Crystal	Symmetry	Theory	Remark	Calculated band gap [eV]
LaIn3S6	P21/m	DD-RSH-CAM with spin-orbit coupling	-	2.10
BaSn3O4	P-62c	r2SCANh	-	2.71
Ga4 Se3 Te1	No. 186	HSE	-	1.44
Mg1 S3 Zn2	No. 36	HSE	-	3.88
Li2SrSiO4	P3121	HSE	-	6.47
Cr1 Mo3 Nb8 O32	No. 1	HSE	-	2.71
HfTiSi4O12	C2	HSE	-	5.31
As2 Cd1 Ge1 Rb1	No. 2	an optimally tuned hybrid with spin-orbit coupling	-	1.43
CsHoS2	R-3m	r2SCAN+rVV10	4f levels left out	2.42
Cd1 H1 Sb1 Sr1	No. 156	r2SCAN+rVV10	-	1.54
LiGaGe-type lithium zinc antimonide	-	r2SCAN+rVV10	-	0.77
Hg2Ge2As3P	C2	r2SCAN+rVV10	-	0.00
alpha-silver metavanadate	-	DD-RSH-CAM with spin-orbit coupling	-	4.44
N1 O3 Sr2 Ta1	No. 71	HSE	-	1.82
Bi2 O2 S3 Sr2	No. 12	G0W0 with spin-orbit coupling	-	1.95
Cu2 S2 Se1 Sn1	No. 36	HSE06+D3	-	0.87